## Zr2CN (P-3m1), neutral Zr vacancy (next to 3 C and 3 N), 36-atom cell, from the pure elements
PBE results
defect formation enthalpy ΔHf: 5.92 eV

## MnZnTe2 (P-4m2), neutral Mn-on-Zn antisite, 32-atom cell, from the pure elements
PET-OMat-S+D3(BJ) (machine-learned potential) results
defect formation enthalpy ΔHf: 0.82 eV

## trigonal Al2C4Ta3Ti3 (P3m1), neutral vacant carbon site (site 2 of 4), relative to the pure elements, supercell of 48 atoms
r2SCAN results
defect formation enthalpy ΔHf: 2.84 eV

## Sc2GaBi3 (P-6m2), neutral Ga interstitial, 24-atom cell, from the pure elements
WC results
remark: doubtful: it includes the strain energy of another functional's geometry
defect formation enthalpy ΔHf: 0.16 eV

## trigonal Ge3Si2Sn (P3m1), neutral vacant tin site, relative to the pure elements, supercell of 24 atoms
WC results
remark: doubtful: it includes the strain energy of another functional's geometry
defect formation enthalpy ΔHf: 1.97 eV

## alpha-Si3N4 (P31c), neutral N vacancy (site 4 of 4), 28-atom cell, Si-rich
PBE results
remark: doubtful: it includes the strain energy of another functional's geometry
defect formation enthalpy ΔHf: 3.77 eV

## monoclinic CsGa2RbS4 (C2), neutral rubidium antisite on the cesium site, relative to the pure elements, supercell of 32 atoms
PBE+D3(BJ) results
remark: doubtful: it includes the strain energy of another functional's geometry
defect formation enthalpy ΔHf: 0.19 eV

## trigonal B2NP (P3m1), neutral phosphorus antisite on the boron site (4-fold site), relative to the pure elements, supercell of 36 atoms
MACE-MPA-0 (machine-learned potential) results
defect formation enthalpy ΔHf: 2.52 eV

## rhombohedral ordered Ta0.5Nb0.5C (R-3m), neutral vacant carbon site, relative to the pure elements, supercell of 28 atoms
r2SCAN results
defect formation enthalpy ΔHf: 0.53 eV

## orthorhombic ordered TaAs0.5P0.5 (Imm2), neutral lithium in an interstitial position, relative to the pure elements, supercell of 36 atoms
PET-MAD-S 1.6 (machine-learned potential) results
defect formation enthalpy ΔHf: 1.17 eV

## hcp Cu (P63/mmc), neutral Cu vacancy, 36-atom cell, from the pure elements
GFN1-xTB (tight binding) results
defect formation enthalpy ΔHf: 0.19 eV
measured: Cu (Fm-3m): vacancy formation energy 1.17 eV (monovacancy, trapping model analysis, positron annihilation)

## monoclinic BrCl5Na6 (C2/m), neutral vacant chlorine site (site 1 of 3), relative to the pure elements, supercell of 36 atoms
SevenNet-l3i5 (machine-learned potential) results
defect formation enthalpy ΔHf: 2.34 eV